Calculated properties

Compound	Symmetry	System	Functional	Remark	Total spin moment m$_s$ of the cell [Bohr magnetons]	Largest local spin magnetic moment μ$_{spin}$ [Bohr magnetons]
Sr$_2$Mg$_2$Sb$_3$	P-1, no. 2	neutral antimony-site vacancy (3-fold site), 28-atom cell	r²SCAN+rVV10	-	1	0.171
lithium niobite	R3m, no. 160	substitutional molybdenum impurity at the niobium site, 1 in 13	PBEsol	-	1	0.218
potassium silver carbonate	Pcca, no. 54	neutral native oxygen interstitial, 24-atom cell	WC	-	2	0.722
Cu$_2$InAlO$_4$	Pmma, no. 51	neutral copper on the indium site, 32-atom cell	r2SCAN	-	2	0.771
stibnite antimony sulfide	Pnma, no. 62	substitutional palladium impurity at the antimony site (5-fold site), 1 in 16	r2SCAN	-	1	0.342
W₂CrTeO₁₂	No. 1	neutral tungsten vacancy defect (5-fold site), 32-atom simulation cell	r²SCAN+rVV10	-	6	1.692
monoclinic barium carbonate	-	substitutional boron impurity at the carbon site, 1 in 8	WC	-	1	0.429
Sr3FeN3	P63/m	neutral N vacancy, 28-atom cell	HSEsol	-	0.903	2.846
cubic indium nitride	-	substitutional erbium impurity at the indium site, 1 in 16	PBEsol	-	3.074	2.867
Ag$_2$Al$_2$Se$_3$Te	C2, no. 5	substitutional antimony impurity at the tellurium site, 1 in 4	mBJ	-	1	0.270
K$_2$HN$_3$C$_3$O$_3$	Cmcm, no. 63	substitutional arsenic impurity at the carbon site (site 2 of 2), 1 in 6	mBJ	-	1	0.247
BaOsCoO$_6$	P312, no. 149	neutral native osmium interstitial, 27-atom cell	PBEsol	-	1.021	0.248
CdAl$_4$P$_4$Se	R3m, no. 160	substitutional arsenic impurity at the selenium site, 1 in 4	rev-vdW-DF2	doubtful: the moment doesn't fit the electron count, so bands are partly filled on this k-mesh	0.556	0.144
HfTiV$_2$O$_8$	Imm2, no. 44	neutral oxygen-site vacancy (site 2 of 4), 36-atom cell	HSE06	-	8	1.491
Ga$_3$Se$_2$S	P3m1, no. 156	substitutional bismuth impurity at the sulfur site (site 2 of 2), 1 in 6	LDA	doubtful	0.192	0.053
Hf$_2$Zr$_2$S$_5$Se$_3$	P3m1, no. 156	substitutional arsenic impurity at the sulfur site (site 5 of 5), 1 in 15	vdW-DF-cx	doubtful	0.125	0.028
Ag$_2$CdSnS$_4$	Pmn2$_1$, no. 31	substitutional niobium impurity at the tin site, 1 in 4	r2SCAN	-	0.926	0.568
MgCd5Se4Te2	P3m1	Bi substituting for Se (site 3 of 4), 1 in 12	LDA	doubtful	0.376	0.065
sphalerite (zinc sulphide)	-	substitutional tantalum impurity at the zinc site, 1 in 27	PBEsol	doubtful: the moment doesn't fit the electron count, so bands are partly filled on this k-mesh	2.75	1.176
high-pressure delta-vanadium(V) oxide	-	substitutional rhenium impurity at the vanadium site, 1 in 8	SCAN+rVV10	-	2	0.794
stannite Cu$_2$CdSnTe$_4$	-	substitutional manganese impurity at the copper site, 6.25% Mn	r2SCAN	doubtful: the moment doesn't fit the electron count, so bands are partly filled on this k-mesh	4.75	4.441
WMo$_2$VTe$_8$	P3m1, no. 156	neutral tellurium-site vacancy (site 6 of 8), 36-atom cell	rVV10	-	5	1.753
BaLaFeBiO$_6$	Cm, no. 8	neutral native bismuth interstitial, 30-atom cell	HSEsol	-	13	3.967
Mg2HfSnO6	R3	Lu substituting for Hf, 1 in 4	rev-vdW-DF2	-	1	0.083